At the HSE level, RuNiZn2 (space group P4/mmm) (on the lattice of FeNiZn2) shows a lowest q = 0 optical phonon frequency ν_opt (minus sign if imaginary) of 114.9 cm-1.
According to HSE06+D3(BJ), SbSe (space group P-3m1) has a lowest q = 0 optical phonon frequency ν_opt (minus sign if imaginary) of 21.98 cm-1.
According to HSE, Mg2Sc2Pd (space group I4/mmm, tetragonal) has a lowest q = 0 optical phonon frequency ν_opt (minus sign if imaginary) of 88.70 cm-1.
As measured, LiNbO3 (R3c) has an electronic permittivity of 4.5 (single crystal, at 1060 nm, square of refractive index at 1.06 um), a refractive index of 2.272 (single crystal, at 700 nm) and a size of the birefringence of 0.0898 (single crystal, at 650 nm). At the r²SCAN level, ilmenite-type LiNbO3 (space group R-3) shows a lowest q = 0 optical phonon frequency ν_opt (minus sign if imaginary) of 173.8 cm-1, a mean electronic dielectric constant ε∞ of 4.153, a zero-frequency electronic refractive index (directional average) of 2.038 and a birefringence n∥ − n⊥ relative to the optic axis of -0.388.
According to PET-OMat-S (machine-learned potential), InGaB2N4 (space group I-42m) has a lowest q = 0 optical phonon frequency ν_opt (minus sign if imaginary) of 194.0 cm-1.
At the rVV10 level, WTlOBr4 (space group C2/m, monoclinic) (+1.6% biaxial strain in the (100) plane) shows a lowest q = 0 optical phonon frequency ν_opt (minus sign if imaginary) of -56.03 cm-1.
According to Stillinger-Weber (force field), HgZn4STe4 (space group R3m) has a lowest q = 0 optical phonon frequency ν_opt (minus sign if imaginary) of 30.44 cm-1.
At the PET-OMat-S (machine-learned potential) level, PdNi2Al (space group P4/mmm, tetragonal) (-1% uniaxial strain along [001]) shows a lowest q = 0 optical phonon frequency ν_opt (minus sign if imaginary) of 145.9 cm-1.
At the GGA-PBEsol level, MgFeF6 (space group R-3) (+0.8% biaxial strain in the (0001) plane) shows a lowest q = 0 optical phonon frequency ν_opt (minus sign if imaginary) of -168.7 cm-1.
According to rVV10, ZrWGeS6 (space group P3m1, trigonal) has a lowest q = 0 optical phonon frequency ν_opt (minus sign if imaginary) of 26.24 cm-1.
According to vdW-DF2, VPt (space group P4/mmm, tetragonal) has a lowest q = 0 optical phonon frequency ν_opt (minus sign if imaginary) of 138.7 cm-1.
At the HSE level, CdAl3N (space group Pm-3m, cubic) shows a lowest q = 0 optical phonon frequency ν_opt (minus sign if imaginary) of 63.97 cm-1.
At the HSE level, MoAs2 (space group P63/mmc, hexagonal) (on the lattice of CrAs2) shows a lowest q = 0 optical phonon frequency ν_opt (minus sign if imaginary) of 50.04 cm-1.
At the HSE level, V2H (space group C222, orthorhombic) shows a lowest q = 0 optical phonon frequency ν_opt (minus sign if imaginary) of 225.2 cm-1.
At the HSE level, monoclinic Ag2CO3 (at 5 GPa) shows a lowest q = 0 optical phonon frequency ν_opt (minus sign if imaginary) of 18.23 cm-1.
According to GGA-PBEsol, Y5GaN6 (space group P2/m, monoclinic) has a lowest q = 0 optical phonon frequency ν_opt (minus sign if imaginary) of -100.2 cm-1.
According to r²SCAN, zinc-blende MgSe (space group F-43m, cubic) (+2.25% biaxial strain in the (111) plane) has a lowest q = 0 optical phonon frequency ν_opt (minus sign if imaginary) of 260.4 cm-1, an isotropic average of the lattice thermal conductivity tensor at 300 K of 26.82 W/(m·K), an in-plane (⊥ c) lattice thermal conductivity at 300 K of 27.19 W/(m·K), a c-axis κ_lat at 300 K of 26.08 W/(m·K) and an isotropic average of the lattice thermal conductivity tensor at 300 K in the absence of isotopic disorder of 29.88 W/(m·K).
At the PET-MAD-S 1.6 (machine-learned potential) level, Ba2AgCu (space group P4/mmm, tetragonal) shows a lowest q = 0 optical phonon frequency ν_opt (minus sign if imaginary) of 46.17 cm-1.
According to MACE-MPA-0 (machine-learned potential), BeOsSi (space group I4mm, tetragonal) has a lowest q = 0 optical phonon frequency ν_opt (minus sign if imaginary) of 221.6 cm-1.
At the rigid-ion Morse (force field) level, CaZn3O4 (space group P-43m, cubic) shows a lowest q = 0 optical phonon frequency ν_opt (minus sign if imaginary) of 154.2 cm-1.
At the GGA-PBEsol level, AlAsO4 (space group I-4, tetragonal) shows a lowest q = 0 optical phonon frequency ν_opt (minus sign if imaginary) of 136.9 cm-1.
At the Stillinger-Weber (force field) level, ordered Hg0.2Zn0.8S (space group I-4, tetragonal) shows a lowest q = 0 optical phonon frequency ν_opt (minus sign if imaginary) of 90.98 cm-1.
According to r²SCAN, Zr7Cr (space group Cmmm, orthorhombic) (on the lattice of Ta7Cr) has a lowest q = 0 optical phonon frequency ν_opt (minus sign if imaginary) of 64.23 cm-1.
At the r²SCAN level, RbAgTe (space group P63/mmc) shows a lowest q = 0 optical phonon frequency ν_opt (minus sign if imaginary) of 36.63 cm-1.
According to PET-OMAD-S (machine-learned potential), SrMgAg5 (space group I-4m2) (+1.5% uniaxial strain along [001], other dimensions held) has a lowest q = 0 optical phonon frequency ν_opt (minus sign if imaginary) of 63.63 cm-1.
At the GGA-PBEsol level, Ba2LiAuAs2 (space group P-6m2, hexagonal) (-1% biaxial strain in the (10-10) plane) shows a lowest q = 0 optical phonon frequency ν_opt (minus sign if imaginary) of 61.60 cm-1.
At the vdW-DF3-opt2 level, GePTe3 (space group R-3, rhombohedral) (+3% biaxial strain in the (0001) plane, other dimensions held) shows a lowest q = 0 optical phonon frequency ν_opt (minus sign if imaginary) of 46.21 cm-1.
At the GGA-PBEsol level, InGa2AlP4 (space group C2/m, monoclinic) shows a lowest q = 0 optical phonon frequency ν_opt (minus sign if imaginary) of 67.25 cm-1.
According to GFN1-xTB (tight binding), ordered Sn0.25Si0.75 (space group Cm, monoclinic) has a lowest q = 0 optical phonon frequency ν_opt (minus sign if imaginary) of 38.38 cm-1.
According to r²SCAN, Bi2Te2O7 (space group C2/m, monoclinic) has a lowest q = 0 optical phonon frequency ν_opt (minus sign if imaginary) of -63.33 cm-1, a mean electronic dielectric constant ε∞ of 4.715 and a zero-frequency electronic refractive index (directional average) of 2.171.
At the GGA-PBEsol level, FeCo4 (space group I4/m, tetragonal) shows a lowest q = 0 optical phonon frequency ν_opt (minus sign if imaginary) of 188.9 cm-1.
At the LDA level, Ti2Pb (space group P63/mmc) shows a lowest q = 0 optical phonon frequency ν_opt (minus sign if imaginary) of 48.13 cm-1.